First-principles data

Crystal & Symmetry & Case & Theory & Remark & Surface energy [J/m2] & measured \\
\hline
fcc Ni (111) & - & 16.2 Å thin film & EAM (force field) & - & 1.44 & Ni (Fm-3m): mean surface energy = 2.28 J/m² \\
chalcopyrite AgInS$_2$ (110) & - & 4.2 Å thin film & r2SCAN & doubtful: it includes the strain energy of another functional's geometry & 0.38 & - \\
PtNiGeSi & Pmc21 & (010) surface, 17.7 Å film & PBE & doubtful: it includes the strain energy of another functional's geometry & 1.69 & - \\
SnGe$_2$Te$_3$ (010) & Cm & 6.4 Å thin film & PBE & doubtful: it includes the strain energy of another functional's geometry & 0.30 & - \\
LiSbSe2 & P21/m & (010) surface, 14.4 Å film & rev-vdW-DF2 & doubtful: it includes the strain energy of another functional's geometry & 0.25 & - \\
Ru2N & R-3m & (11-20) surface, 4.1 Å film & PET-OMat-S (machine-learned potential) & - & 1.50 & - \\
Ga2Al3As4Sb & R3m & (11-20) surface, 4.1 Å film & PET-OMat-S (machine-learned potential) & - & 0.47 & - \\
Rb$_2$BrI (110) & P4/mmm & 10.6 Å thin film & PBEsol & - & 0.09 & - \\
HfReS$_2$Te$_2$ (110) & Imm2 & 5.3 Å thin film & WC & doubtful: it includes the strain energy of another functional's geometry & 0.56 & - \\
cuprite (Cu$_2$O) & - & (111) surface plane, 4.9 Å thin film & PBEsol & - & 0.91 & - \\
P2-type NaCoO$_2$ (11-20) & - & 7.3 Å thin film & vdW-DF-cx & doubtful: it includes the strain energy of another functional's geometry & 1.85 & - \\
antifluorite K$_2$S (111) & - & 17.0 Å thin film & TPSS & doubtful: it includes the strain energy of another functional's geometry & 0.15 & - \\
Ge$_2$STe (11-20) & R3m & 8.0 Å thin film & PET-OMat-S (machine-learned potential) & - & 0.14 & - \\
Au (111) & Fm-3m & 16.5 Å thin film & PBEsol & - & 0.97 & Au (Fm-3m): mean surface energy = 1.4 J/m² (solid-vapor) \\
rutile IrO$_2$ (110) & - & 16.0 Å thin film & LDA & doubtful: it includes the strain energy of another functional's geometry & 1.93 & - \\
ZnTe (110) & F-43m & 8.7 Å thin film & PBE & - & 0.24 & surface energy = 0.56 J/m² ((110) face, fracture energy, fracture experiments) \\
NiAuSn8 & C222 & (010) surface, 5.8 Å film & SevenNet-0 (machine-learned potential) & - & 0.14 & - \\
NiFe (11-20) & P-6m2 & 7.4 Å thin film & r²SCAN+rVV10 & doubtful: it includes the strain energy of another functional's geometry & 2.52 & - \\
NiSi (100) & Pmmn & 8.8 Å thin film & r2SCAN & - & 1.63 & - \\
InScO3 & C2/m & (001) surface, 13.1 Å film & CHGNet 0.3.0+D3(BJ) (machine-learned potential) & - & 0.79 & - \\
Cu$_3$Al$_2$ (001) & C2/m & 8.5 Å thin film & PBE & doubtful: it includes the strain energy of another functional's geometry & 1.41 & - \\
Ba$_2$HF$_3$ (11-20) & R3m & 4.4 Å thin film & PBEsol & - & 0.39 & - \\
D023 ZrAl$_3$ (100) & I4/mmm & 8.0 Å thin film & r2SCAN & - & 1.82 & - \\
TiGeSi (010) & Fdd2 & 6.5 Å thin film & PBEsol & - & 1.96 & - \\
Cs2PtCl3I3(11-20) surface & R3m & 12.1 Å film & PBEsol & doubtful: it includes the strain energy of another functional's geometry & 0.11 & - \\
MgZr2O5 & Cmcm & (001) surface, 15.6 Å film & SevenNet-l3i5 (machine-learned potential) & - & 1.36 & - \\
MgCdSSe (11-20) & P3m1 & 12.5 Å thin film & MACE-MPA-0 (machine-learned potential) & - & 0.35 & - \\
FeCo$_2$ (0001) & P-3m1 & 12.3 Å thin film & LDA & doubtful: it includes the strain energy of another functional's geometry & 2.73 & - \\
GeSiCSn (11-20) & R3m & 5.7 Å thin film & PBE & - & 1.07 & - \\
AuCuSn$_2$ (010) & Imm2 & 5.2 Å thin film & PBEsol & - & 1.13 & - \\
HfZrTiN$_3$ (010) & Imm2 & 4.4 Å thin film & PBEsol & - & 1.62 & - \\
alpha2-Ti$_3$Ga (0001) & - & 20.7 Å thin film & LDA & doubtful: it includes the strain energy of another functional's geometry & 2.24 & - \\